First-principles data

| Formula | Space group | Case | Theory | Remark | Result |
|---|---|---|---|---|---|
| InPtLaSi2 | Pmm2, No. 25 | germanium-on-silicon substitution (site 3 of 4), 25% Ge substitution | GGA-PBEsol | - | DOS within ~0.4 eV of EF 0.367 states/eV per atom |
| NiBe4Si | F-43m, No. 216 | germanium-on-beryllium substitution, substitution level 1/16 | GGA-PBEsol | - | DOS within ~0.4 eV of EF 0.265 states/eV per atom |
| Pt3Ti | Cmmm, No. 65 | zirconium-on-titanium substitution, 25% Zr-doped, under -0.5% (110) epitaxial strain | r²SCAN | - | DOS within ~0.4 eV of EF 0.415 states/eV per atom |
| CoNi3Al4 | Im-3m | neutral Al vacancy, 32-atom cell | GGA-PBEsol | - | DOS within ~0.4 eV of EF 0.525 states/eV per atom; DOS spin polarization near EF -5.14 %; maximum local spin moment 0.621 μ_B |
| Si6C5Ge | P1, No. 1 | neutral missing silicon atom (site 4 of 6), supercell of 24 atoms | GGA-PBEsol | - | DOS within ~0.4 eV of EF 0.154 states/eV per atom |
| Ta2Nb4N3 | C2/m | - | SCAN | - | DOS within ~0.4 eV of EF 0.375 states/eV per atom |
| CsOs2O6 | I41/amd | - | GGA-PBEsol | - | DOS within ~0.4 eV of EF 0.634 states/eV per atom |
| CdGeN2 | P3m1 | - | SCAN | doubtful | DOS within ~0.4 eV of EF 0.096 states/eV per atom |
| ThNi2P2 | P4/nmm | Ba substituting for Th, 12.5% Ba | GGA-PBEsol | - | DOS within ~0.4 eV of EF 0.419 states/eV per atom |
| ordered Hf0.5Zr0.5H2 | Imma, No. 74 | titanium-on-zirconium substitution (site 2 of 2), substitution level 1/4 | GGA-PBE | - | DOS within ~0.4 eV of EF 0.267 states/eV per atom |
| Ir2NbHfO8 | C2/m, No. 12 | - | GGA-PBE | - | DOS within ~0.4 eV of EF 0.307 states/eV per atom |
| tetragonal SnO | - | - | PBE+D3(BJ) | - | DOS within ~0.4 eV of EF 0.045 states/eV per atom |
| InB3P2Sb2 | Pm, No. 6 | - | GGA-PBE | - | DOS within ~0.4 eV of EF 0.279 states/eV per atom |
| Zr4TiN5 | R-3m | S substituting for N (site 2 of 3), 6.67% S | TPSS | - | DOS within ~0.4 eV of EF 0.370 states/eV per atom |
| ordered Hf0.5Ti0.5N | Pmmn, No. 59 | tungsten-on-titanium substitution, substitution level 1/8 | GGA-PBEsol | - | DOS within ~0.4 eV of EF 0.362 states/eV per atom |
| AlNbTiC | P-3m1, No. 164 | - | r²SCAN | - | DOS within ~0.4 eV of EF 0.327 states/eV per atom |